Calculated properties

With r²SCAN on r²SCAN+rVV10 geometries, we obtain for a surface Hf atom (bonded to 6 O, and to Cl of the adsorbate; 1.6 Å below the adsorbate-free surface's top heavy atom) beside intact adsorbed HfCp2Cl2 on hydroxylated monoclinic HfO2(-111) surface (2.3 terminal OH/nm², 2.3 bridging OH/nm²) (adsorbed at a surface density of 0.76 × 10¹⁴ per cm²) a Bader charge on Hf in the ground state of 2.65 e and a final-state partial charge on Hf from Bader analysis, including the charge of the core hole of 2.78 e.